VGeAs [I4mm, No. 107] by PBEsol -> enthalpy of formation -0.3 eV/atom
MgHg7SSe7 [P3m1] by r2SCAN -> enthalpy of formation -0.4 eV/atom
AsP3Te6 [Cm] by mBEEF (remark: doubtful: the gap is so narrow that the bands may be inverted) -> directional harmonic mean hole mass ⟨1/mh*⟩⁻¹ 0.145 mₑ
Co4Ti3Ni [Im-3m, No. 229] by EAM (force field) -> volume 13 A^3/atom